formula	symmetry	system	method	remark	result
Os2Al3	I4/mmm	osmium-on-aluminum-site plus aluminum monovacancy pair	DFT-r2SCAN	not checked against measurements; its lowest form is Os vacancy plus 2 × Os on Al's site; uses lower magnetic states in which it wasn't relaxed	migration volume in the basal plane -1.9 Å³; ν* (Vineyard), ⊥ c 250 THz; magnitude of the imaginary frequency at the saddle point for basal-plane migration 4.5 THz
monoclinic hafnium dioxide	-	S_{O} center, neutral defect at a three-coordinate O site, S displaced from the site on relaxation, 1×10²⁰ defects per cm³, isotropic average	PBEsol (partly with r2SCAN force constants) + T-matrix and Boltzmann transport	the same calculation in r2SCAN missed its lab check; the host's anharmonic force constants fit less well than usual	phonon thermal conductivity at 300 K with the defect's mass mismatch but unchanged force constants 13.0 W/m-K; lattice thermal conductivity at 300 K with defect scattering from force-constant changes only 11.3 W/m-K
the reaction CHCCHCHC* → CHCCH* + CHC* on Cu(111)	-	-	RPBE//rev-vdW-DF2	-	forward activation barrier from the adsorbed reactant 1.86 eV
β-silicon nitride	P63/m	C_{Si}–Ti_{Si} center, defect charge -2, C1 point symmetry	HSE06 at r2SCAN's lattice	the ground state's spin is unsure; the defect has a further local mode, which wasn't calculated; further local modes may be missing	smallest bond length r(C–N) at the defect centre 1.410 Å
silicon-I	-	Ti_{i} center, charge +2, spin 1, about C3v symmetry, nucleus: Ti with 10 Si at 2.48 to 2.81 Å, part of the defect and with the most spin	PBEsol on HSE06 geometries	-	Voronoi spin population of the atom 0.918 electrons
gas-phase ion-pair dissociation e⁻ + SiHClI2 → SiHI2⁺ + Cl⁻ + e⁻	-	-	B2GP-PLYP-D3(BJ)//ωB97X-D3(BJ)	not checked against measurements	minimum energy thermochemically required for the reaction at 0 K 8.20 eV
reaction Rh(EtCp)(chd)* → Rh(cyclo[C(CHCH3)CHCHCHCH])(chd)* + H* on Rh(211)	-	chd: 1,3-cyclohexadiene	harmonic transition-state theory on rev-vdW-DF2	this method missed its lab check on barriers	log₁₀ of the forward rate constant k_f (s⁻¹) at 200 °C 6.6; log₁₀ of the forward rate constant k_f (s⁻¹) at 300 °C 7.8; log₁₀ of the forward rate constant k_f (s⁻¹) at 400 °C 8.6; 300 °C reverse rate constant per site at unit coverages, log10(k/s⁻¹) -4.5; log10 of the reactive sticking coefficient at 300 °C 0.0
SiH2Cl2 adsorbed on Ni/Si-terminated NiSi(111) precovered with 1.9 (Cp) per nm²	-	1.54 nm² cell	rev-vdW-DF2	this method missed its lab check on clean surfaces; an adsorbed state may be short-lived; the clean surface's cell may differ in width	ΔΔE_ads vs. clean surface (positive = weaker binding) -0.06 eV
the Σ83 (119)[1-10] symmetric tilt grain boundary in fluorite CoSi2	-	-	DFT-r2SCAN	may include another fault beside the boundary; a lower structure may exist	distance from the center of the largest interstitial hole to the nearest nucleus 2.34 Å
gas-phase reaction Al(EtCp)(CH3)2 → Al(CH3)3 + cyclo[C(CH2)CHCHCHCH]	-	-	transition-state theory on ωB97M-V//PBE0-D3(BJ) with Lindemann falloff	this method missed its lab check on main-group rates; a bond opens before this saddle, over an unknown barrier	log10 of the upper-bound rate coefficient in s⁻¹ (300 °C, 100 Pa N2 buffer gas) -5.7
adsorbate-free Cu(111) against model SiOCH (methylated a-SiO2, 2.8 Si-bound CH3 and 1.4 OH per square nanometre)	-	initial uptake of (2,4-dimethylpentadienyl)(ethylcyclopentadienyl)ruthenium after the inhibitor (dimethylamino)trimethylsilane (100 Pa; a full layer wherever it stays), under 10 Pa of precursor	transition-state theory on optB88-vdW//r2SCAN+rVV10 (no better than guessing on published processes)	r2SCAN+rVV10 missed its lab check on sticking probabilities; first steps on ideal surfaces, not a film's selectivity; one patch of a glass that a learned potential made; the slab may have a lower form; this approach missed its lab check on selectivity; uptake on Cu(111) may be too high; uptake on SiOCH is rough	log10 of the Cu(111)/SiOCH uptake rate ratio at 150 °C 10.6; log10 of the Cu(111)/SiOCH uptake rate ratio at 250 °C 7.9; log10 of the Cu(111)/SiOCH uptake rate ratio at 350 °C 6.4
amorphous In-Ga-Zn-O (In:Ga:Zn = 1:2:1)	-	O vacancy holding one H (charge 0; as H on metal; the missing O was bonded to 1 In, 1 Ga and 1 Zn; nearest metals In at 2.0 Å, Zn at 2.1 Å, Ga at 2.5 Å, Ga at 3.2 Å and Zn at 3.5 Å)	HSE06 on r2SCAN geometries	not checked against measurements; a learned potential made the glass; this form is never the stable one in HSE06	RMS field spread σ_B of the whole In, Ga and H EPR hyperfine pattern about its center of gravity 150.1 mT; rms EPR linewidth ΔB_rms (whole pattern, In, Ga and H hyperfine structure, top-contributing nucleus left out) 53.4 mT; spin PR (fraction of the ~170-atom supercell) 0.042
one H sitting in an O vacancy of amorphous In-Ga oxide having In:Ga = 1:1	-	avg. over sites	HISS	a learned potential made the glass; not checked against measurements; leaves out levels buried in the valence band, so may be too shallow; some of its traps are shallow in r2SCAN, and may ionise in a larger cell	ε_def − E_CBM (occupied Kohn-Sham level), q = -1 -1.59 eV
bond breaking in a free TeS molecule to give neutral Te and S atoms	-	-	CCSD(T)//ωB97X-D3(BJ)	not checked against measurements	0 K bond dissociation energy 3.13 eV
gas-phase reaction cyclo[CH(CH3)CH2CH2CH2CH2CH2] → cyclo[CH(CH3)CH2CH2CHCHCH2] + H2	-	-	CCSD(T)//PBE0-D3(BJ)	not checked against measurements	molar reaction enthalpy at 298 K 119.4 kJ/mol
antiparallel SnS2 bilayer at the midpoint of the sliding path from AbC AcB to AbC BaC	-	out-of-plane pressure of 2 GPa, stacking labeled bottom to top, anions in uppercase	optB86b-vdW	not checked against measurements; sensitive to the choice of valence shells	total energy (enthalpy) minus that of the AbC AcB stacking 38.61 meV per unit cell; vertical distance between the nearest atomic planes of adjacent layers 2.803 Å
single lutetium atom adsorbed on the Lu-terminated (100) facet of Al2Lu in the C15 structure	-	unreconstructed surface, lowest-energy termination	RPBE	not checked against measurements; its lowest form is Lu on Al's site plus Al adatom; this ideal face wouldn't be stable in equilibrium	ΔE_f^eff vs. stoichiometric bulk at 300 °C 0.44 eV
O2CH⁻ formation from gaseous Ca(O2CH)2 by electron-induced ion-pair dissociation, leaving Ca(O2CH)⁺	-	-	B2GP-PLYP-D3(BJ)//ωB97X-D3(BJ)	not checked against measurements	minimum energy thermochemically required for the reaction at 0 K 7.81 eV
antipolar Pbca ZrO2 (001) slab in vacuum (6 cation layers)	-	indices in the a, b, c = 10.1, 5.3, 5.1 Å setting, adsorbate-free	one-shot HSE06 on r2SCAN+rVV10 orbitals and geometries	not checked against measurements; the k-mesh can miss a band edge	E_vac − E_CBM(bulk) averaged over both faces 2.39 eV
interstitial Cl in amorphous InGaZnO4 of low density (4.75 g/cm³)	-	charge -1, as a chloride ion, with Cl bonded to Zn at 2.60 Å, In at 2.65 Å	DFT-r2SCAN	a learned potential made the glass	highest defect-mode frequency in the harmonic, fixed-host approximation 207 cm-1; Bader charge q_Bader of that Cl -0.69 e
gas-phase pre-insertion complex of MoCl5 and SiCl2 leading to Mo(SiCl3)Cl4	-	doublet state	ωB97X-D3(BJ)	-	entropy minus the summed entropies of the isolated reactants, all at 1 bar and 298 K -176.6 J/(mol K); Mo···Cl separation in the additional bonding contact between the reactants 2.51 Å; MBO(Mo–Cl) for the additional bond between reactants 1 and 2 0.61; net charge of the first reactant fragment from Hirshfeld population analysis 0.09 e; excess of spin-up over spin-down electrons on the first reactant's atoms 0.96
gas-phase electron-impact dissociative ionization SiCl3(NH2) + e⁻ → NH2⁺ + SiCl3 + 2e⁻	-	-	r2SCAN-D4//ωB97X-D3(BJ)	not checked against measurements	minimum energy thermochemically required for the reaction at 0 K 15.44 eV
alpha-quartz SiO2	P3221	B on Si's site next to interstitial F, in its lowest form at each charge	DFT-r2SCAN	the supercell may bias an open shell's anisotropy; not checked against measurements	algebraically smallest eigenvalue of P_ij, the elastic dipole tensor, in the -1 charge state with E_F at the valence-band edge (positive if the crystal expands) -1.8 eV; elastic dipole P_mid (intermediate eigenvalue, positive for outward expansion of the crystal), charge -1, E_F = VBM 2.0 eV; highest elastic dipole principal value for the defect with charge -1, Fermi level at the top of the valence band (expansion positive) 4.2 eV
V_O near the orthorhombic Hf0.5Zr0.5O2(100)/amorphous Al2O3 interface	-	0.7 Å into the amorphous Al2O3 from interface 1, total charge 0, reaction: the O vacancy + H2 → 2 H on its cations	HISS	one path at one site in one model; may include a change elsewhere in the stack; not checked against measurements	final-state energy relative to the isolated neutral site and gas-phase H2 -1.45 eV
gaseous IrH(CO)4	-	name: tetracarbonylhydridoiridium	ωB97X-D3(BJ)	-	Ir–H distance 1.618 Å; shortest central atom–ligand distance d(Ir–C) 1.945 Å; center-to-ligand d_max(Ir–C) 1.972 Å; θ_min(C–Ir–C) 96 °; largest ∠C–Ir–C 119 °; minimum C-Ir-H angle 84 °
isolated Ir atom on suspended defect-free single-layer h-BN, strained 4% biaxially in tension	-	as adsorbed	r2SCAN+rVV10	this method missed its lab check	distance of the atom from the monolayer mid-plane 1.95 Å
first transition state in the aqueous oxidation of the Si-Si bond of SiF3-SiH3 (a cluster model of silicon) by H2O2	-	3 further explicit waters, etchant at 1 mol/L, multistep oxidation; at this point: Si-O forms	B3LYP-D4/C-PCM	-	Si–Si(leaving group) distance 2.342 Å; imaginary frequency magnitude 110 cm-1; d(Si–O) of the forming bond 2.265 Å; angle of the bond being formed to the leaving-group bond 83 °
amorphous WO3 with 4.1 × 10¹⁴ OH/cm² (model of W native oxide)	-	reaction O-H* + Hf(NMe2)4 → O-Hf(NMe2)3* + HNMe2 (Hf(NMe2)4 = tetrakis(dimethylamido)hafnium) at a full inhibitor layer of trimethoxy(propyl)silane (bound by Si(nPr)(OMe)3 + H* → SiC5H13O2* + CH4O; 2.0 per nm²), 1.46 nm² of surface per supercell	optB88-vdW//r2SCAN+rVV10	not checked against measurements; one patch of a glass that a learned potential made	reaction energy including product desorption, relative to the separated reactants -0.73 eV
c-boron nitride	-	P_{B} center, charge state +1, 1 unpaired electron, free-carrier scattering neglected	HSE06 (partly with r2SCAN force constants) + T-matrix and Boltzmann transport	the same calculation in r2SCAN missed its lab check on dopants that give free carriers; the defect's scattering is probably a little low; leaves out scattering by the defect's spin or reorientation	concentration of defects at which the phonon thermal conductivity at 300 K falls by 10% 7.5e+18 cm⁻³; concentration of defects at which the phonon thermal conductivity at 300 K falls by 50% 1.4e+20 cm⁻³
Si0.5Ge0.5(100)-(2×1) slab with one H adsorbed on each atom of the surface dimers	-	reaction Ge-H* + HfCl4 → Ge-Cl* + HfHCl3, 1.22 nm² of surface per supercell	HSE06-D3(BJ)//r2SCAN+rVV10	not checked against measurements; one random arrangement of the alloy	ΔE, separated reactants → adsorbed products 0.25 eV; reaction energy including product desorption, relative to the separated reactants 1.24 eV; product desorption energy 0.99 eV
gaseous ZrCpBr	-	name: bromo(cyclopentadienyl)zirconium	CCSD(T)//ωB97X-D3(BJ)	not checked against measurements; a ground state's spin is unsure	electron affinity (adiabatic) 0.86 eV; E(neutral) − E(anion) at the anion's equilibrium geometry 0.88 eV
zinc-blende aluminum arsenide	F-43m	As_{Al} center, charge state 0	DFT-r2SCAN	-	net atomic charge from Bader analysis for one As atom 0.0 Å from the center of the defect 0.24 e; average partial charge from Bader analysis of 4 arsenic atoms 2.6 Å away from the defect center -1.56 e; average partial charge from Bader analysis of 4 aluminum atoms 4.0 Å away from the defect center 2.00 e; average partial charge from Bader analysis of 7 aluminum atoms 4.1 Å away from the defect center 2.00 e; average partial charge from Bader analysis of 3 arsenic atoms 4.7 Å away from the defect center -1.99 e